Calculated properties

At the HSE06 hybrid DFT level, a Be-for-Si substitution complexed with a Ga-for-Si substitution (Be_Si–Ga_Si) in 4H-carborundum (P63mc, #186) (4H polytype, charge 0, spin 1/2, on the hexagonal site of Si and the hexagonal site of Si, about C1 symmetry, nucleus: C with 4 Si at 1.87 to 1.91 Å, 3.06 Å from the atom with the most spin) (remark: not fully relaxed; probably depends on the cell's size) shows a principal ¹³C hyperfine coupling constant of smallest magnitude of 0.98 MHz, a ¹³C hyperfine tensor eigenvalue with the second-largest absolute value of 1.08 MHz, a largest-magnitude principal value of the ¹³C hyperfine tensor of 21.8 MHz and a core-polarization contribution to the ¹³C isotropic hyperfine coupling constant of -7.96 MHz.
According to BEEF-vdW on rev-vdW-DF2 geometries, an ordered monolayer of the carboxylic acid C13H23F3O2 (R-COOH → RCOO* + ½ H2, R = 12,12,12-trifluorododecyl) on pristine Co(0001) (Γ = 3.81 molecules nm⁻², 1/cell) (remark: not checked against measurements; uncertain by about 0.2 μB) has a spin moment of the ferromagnetic slab after coating minus that before of 0.0 μB per molecule.
According to r2SCAN on r2SCAN+rVV10 geometries, an O atom (in C8H21HfO4; bonded to C and Hf; O-C 1.41 Å, O-Hf 1.94 Å; one of 2 alike) of reacted Hf(OEt)4 (turned into C8H21HfO4 (with H from the slab, on Ru)) on Ru(0001) fully covered with fcc-site H (coverage 0.63 × 10¹⁴ cm⁻²) (remark: other products may be lower) has a net Bader charge of the oxygen atom in the ground state of -1.20 e, a final-state partial charge on O from Bader analysis, including the charge of the core hole of -0.70 e and an adsorbate's uptake of Bader electrons in response to core ionisation (overstates the charge transfer) of 0.39.
According to r2SCAN meta-GGA, interstitial Mo in amorphous ZrSiO4 (net charge +5, Fermi energy at midgap, cell average over ground-state sites) (remark: not checked against measurements; a learned potential made the glass) has an E_sol (ref. bulk Mo) of 1.99 eV and a solution energy referenced to the isolated Mo atom of -3.63 eV.
According to ωB97M-V/SMD//B3LYP-D4, the aqueous-phase oxidation of GeH2(SiH3)-SiH3 (a cluster representing SiGe) at the Ge-Si bond by the HO2⁻ ion (1 M etchant, +4 explicit H2O, multi-step oxidation) (remark: this method missed its lab check) has an electronic energy of the product complex relative to the isolated reactants of -471.0 kJ mol⁻¹.
According to r2SCAN meta-GGA, H_i defect in amorphous In-W oxide, cation ratio In:W = 5:1 (net charge -1, H bridging three In atoms at 1.86, 1.91 and 2.40 Å, minimum H–O separation 2.35 Å) (remark: a learned potential made the glass; this method's wavenumbers just missed their lab check) has a frequency of the highest harmonic H mode of 1621 cm^-1 and a Bader charge of H of -0.46 e.
At the r2SCAN+rVV10 level, the reaction Si-O + HBr → Si-Br + H-O of one molecule with one Si-O bond in non-crystalline La2Si2O7 (single 1.66 Å bond picked for low TS energy, attacked Si 4-fold coordinated by O, leaving O 2-fold coordinated by Si, bond angle at that O 123°) (remark: this method missed its lab check on reaction energies; a learned potential made the glass; other bonds change too; the search is unsure in glasses with a metal) shows a reaction energy relative to the gas-phase molecule and the pristine glass (negative = exothermic) of 0.32 eV.
According to r2SCAN+rVV10//rev-vdW-DF2, Hhfac adsorbed on Al/Cu-terminated η2-CuAl(001) (axes b < c < a) (Hhfac: hexafluoroacetylacetone (enol)) (remark: the same calculation in rev-vdW-DF2 missed its lab check) has an adsorption energy E_ads (negative = bound) of -3.23 eV and an energy of formation from H2O(g), CH4(g), HF(g) and H2(g) of 7.34 eV.
At the one-shot HSE06 on r2SCAN+rVV10 orbitals and geometries level, a Pca2_1 Hf0.5Zr0.5O2 (010) slab in vacuum (5 cation layers) (spontaneous polarization along c, Hf/Zr/Hf/Zr plane sequence, bare slab) (remark: not checked against measurements; it may have no barrier to the lower form; only metastable; the k-mesh can miss a band edge) shows an electron affinity from the bulk band edge for the surface with the higher vacuum level of 2.74 eV.
At the transition-state theory on r2SCAN+rVV10 level, the etch step (*Si)3Si• + C2F6(g) → (*Si)3SiF + CF3(CF2)(g) (the dangling bond taking F from C2F6) on hydrogen-terminated silicon (111) with one Si-H bond per top-layer atom (1.15 nm² supercell) (remark: this method missed its lab check on barriers; semilocal DFT tends to lower or remove radicals' barriers) shows a log₁₀[r(1 Torr, 25 °C)/s⁻¹] for reaction from the gas phase (r per free site) of -13.0, a log₁₀[r(1 Torr, 250 °C)/s⁻¹] for reaction from the gas phase (r per free site) of -6.4, a log₁₀[r(1 Torr, 600 °C)/s⁻¹] for reaction from the gas phase (r per free site) of -2.7, a log10(k/s⁻¹) for barrier crossing from the adsorbed state at 25 °C of -4.2 and a log10(k/s⁻¹) for barrier crossing from the adsorbed state at 250 °C of 3.2.
According to PBEsol ΔSCF on r2SCAN+rVV10 geometries, a C atom (in a molecule with no bond to the surface; bonded to 3 C and Ru; one of 2 alike) of intact adsorbed tricarbonyl(2,3-dimethylbutadiene)ruthenium on amorphous Al2O3 with 7.2 OH per nm² (coverage 0.90 per nm²) (remark: its lab check passed, but had no case like this; one small patch, and a learned potential made the glass; the surface is metastable, as it has a lower form) has an EB(C 1s) (adsorbate-free surface E_vac = 0, calibrated to one experimental line) of 290.62 eV.
According to BEEF-vdW on rescaled rev-vdW-DF2 geometries, substitutional Pt on one Al site 2.9 Å below the Al-terminated NiAl(100) surface (remark: the same calculation in rev-vdW-DF2 missed its lab check on pure metals; the clean slab may be magnetic) has an E_sub (Pt replacing Al, solid Pt and Al as references) of 0.15 eV.
At the B2GP-PLYP-D3(BJ)//ωB97X-D3(BJ) level, the gas-phase dissociative electron attachment e⁻ + SbMe2(NHtBu) → SbMe(NHtBu)⁻ + CH3 (remark: not checked against measurements) shows a thermodynamic energy threshold E_thr at 0 K of 1.50 eV.
According to DD-PBE0 on HSE06 geometries, Nb on Zr's site next to a vacancy of O in monoclinic ZrO2 (P21/c) (charge -1, spin 1, on the O site with 4 Zr at a mean 2.21 Å, about C1 symmetry, nucleus: Zr with 6 O at 2.01 to 2.32 Å, 3.3 Å from the atom with the most spin) (remark: hardly checked against measurements for such a metal; the isotropic part is numerically unsure by about 3 MHz; the isotropic part lacks core polarization) has a ⁹¹Zr isotropic hyperfine coupling constant of 6.91 MHz.
At the RPBE ΔSCF on r2SCAN+rVV10 geometries level, a Si atom (bonded to 3 H and N, and to N of the surface) of intact adsorbed trisilylamine on bare cubic TaN(100), distorted (coverage 0.65 per nm²) (remark: not checked against measurements; the thin slab distorts; the surface is metastable, as it has a lower form; the slab is probably too thin, so it may be 0.4 eV off; at best metastable, as a reacted form is lower; a bond of the surface opens) shows a vacuum-referenced Si 2p3/2 BE shift (adsorbate-free substrate's work function added) from the gas-phase SiH3(NSi2H6) value for Si with bonds to 3 H and N of -2.06 eV.
At the binary-encounter-Bethe (BEB) theory on Hartree-Fock orbitals with an ωB97M-V threshold level, gaseous Ga(tBu)3 (name: tris(tert-butyl)gallium) (remark: this method missed its lab check) shows a peak electron-impact TICS of 35.4 Å².